Simulation summary

Task: estimate the HSE06@PBE result for InGa2AlO6 (space group Cm) (+1.5% biaxial strain in the (010) plane).
Answer: calculated Eg^dir 3.481 eV

Q: What does PBEsol give for orthorhombic TiFeO4 (space group C222) (+1.5% uniaxial strain along [110], other dimensions held)?
A: The magnetic moment is 0.00 Bohr magnetons per atom.

Task: estimate the PBE+D3(BJ) result for CuSe (space group P4/nmm) (-2.25% uniaxial strain along [100]).
Answer: electronic DOS in a window of about ±0.2 eV centered on the Fermi energy 0.666 states/eV per atom, average electron speed at the Fermi level 4.780 10⁵ m/s, strain energy 2.035 meV atom⁻¹ and uniaxial normal stress (compression negative) -1.384 GPa

Task: estimate the PBE result for trigonal Ga2NP (space group P3m1).
Answer: electronic DOS in a window of about ±0.2 eV centered on the Fermi energy 0.084 states/eV per atom